Computed values

We ran r²SCAN on HSE06 geometries on the F–F complex (F_O–F_O) in sapphire (Al2O3) (charge +1, spin 1/2, about C2 symmetry, nucleus: O with 4 Al at 1.85 to 2.00 Å, 3.64 Å from the atom with the most spin) (remark: this charge is never the stable one) and found that its ¹⁷O quadrupole coupling constant is 2.53 MHz and its integrated spin magnetization in the atom's Voronoi volume is 0.012 electrons.
We ran r²SCAN on HSE06 geometries on Rh on Hf's site in monoclinic HfO2 (P21/c) (charge -2, spin 1/2, about C1 symmetry, nucleus: O with 3 Hf at 2.07 to 2.12 Å, 2.81 Å from the atom with the most spin) and found that its ¹⁷O quadrupole coupling constant is 2.19 MHz and its integrated spin magnetization in the atom's Voronoi volume is 0.006 electrons.